Computed values

Within r2SCAN+rVV10, Ir substituting for Co (Ir_Co) (site 2 of 3) in orthorhombic Sr2RuCo3Ge4 (C222, orthorhombic) (substituted fraction x = 1/9) (remark: doubtful: it includes the strain energy of another functional's geometry) is found to have a ΔE_sub of -0.93 eV.

orthorhombic HfZr2N (Cmc2_1, orthorhombic) was studied in rev-vdW-DF2, where its density of states within about 0.2 eV of the Fermi energy equals 0.657 states/eV per atom.

Al substituting for Ge (Al_Ge) (site 3 of 3) in rhombohedral ordered Sn0.25Ge0.75 (R-3m, rhombohedral) (x_Al = 4.17%) was studied in DFT (PBEsol), where its density of states within about 0.4 eV of the Fermi energy equals 0.132 states/eV per atom.

Within hybrid DFT (HSE06), monoclinic Ag3Pd2Sn (C2, monoclinic) is found to have a mean atomic volume of 17.2 Å^3/atom.

Within DFT (PBEsol), the (11-20) surface of Y4PtZn2Al (R-3m) (9.9 Å film) is found to have a calculated band gap of 0.00 eV.

Within N12, Hf5C4N (I4/m) (remark: doubtful: it includes the strain energy of another functional's geometry) is found to have a formation energy per atom of -1.15 eV atom⁻¹.

Within DFT (r2SCAN), cubic AsTe (Fm-3m, cubic) is found to have a density of states within about 0.4 eV of the Fermi energy of 0.497 states/eV per atom.

I substituting for S (I_S) (next to 4 Cd) in trigonal CdHgSSe (P3m1, trigonal) (substituted fraction x = 1/9) was studied in hybrid DFT (HSE06) (remark: doubtful: it includes the strain energy of another functional's geometry), where its ΔE_sub equals 1.00 eV.

Within DFT (PBEsol), Au substituting for Ru (Au_Ru) in tetragonal ScRuAl5 (P4/mmm, tetragonal) (substituted fraction x = 1/4) (remark: doubtful) is found to have a ΔE_sub of 0.61 eV.

pyrite-type PbO2 was studied in vdW-DF3-opt1, where its calculated E_LUMO − E_HOMO equals 0.000 eV.

Within r2SCAN+D3(BJ), a sheet of Sc2Se3 (P-3m1) (1 layer) is found to have an electron affinity of 4.87 eV.

Within DFT (LDA), Br substituting for S (Br_S) in tetragonal V5S4 (I4/m, tetragonal) (substituted fraction x = 1/12) (remark: doubtful: it includes the strain energy of another functional's geometry) is found to have a ΔE_sub of 2.28 eV.

A neutral Cu-on-Al antisite (Cu_Al) (next to 11 Al, 2 Cu and 2 Pt) in orthorhombic IrPt2CuAl8 (C222, orthorhombic) (36 atoms per supercell) was studied in hybrid DFT (HSE06), where its density of states within about 0.4 eV of the Fermi energy equals 0.313 states/eV per atom.

Within DFT (PBEsol), Cl substituting for N (Cl_N) (next to 6 Mo) in trigonal TiMoAlN (P-3m1, trigonal) (substituted fraction x = 1/8) is found to have a density of states within about 0.4 eV of the Fermi energy of 0.540 states/eV per atom.

orthorhombic MoRh2 (100) (Pnma, orthorhombic) (4.7 Å thick layer) was studied in r2SCAN+D3(BJ), where its work function Φ equals 4.75 eV.

Within PBEsol+DMFT, a two-dimensional crystal of monoclinic MnTe2S6 (C2/m, monoclinic) (1L) is found to have a maximum long-time d-shell magnetic moment in the paramagnetic phase of 3.189 μ_B and a highest instantaneous on-site magnetic moment of the d electrons of 3.417 μ_B.